Simulation summary

PdNi₃Si₄ [#6] by PET-OMat-S (machine-learned potential) (remark: without LO-TO splitting) -> highest Γ-point phonon frequency 404 cm⁻¹
cristobalite-like BAsO₄, +3% uniaxial strain along [110], other dimensions held by PET-OMAD-S+D3(BJ) (machine-learned potential) (remark: without LO-TO splitting) -> highest Γ-point phonon frequency 919 cm⁻¹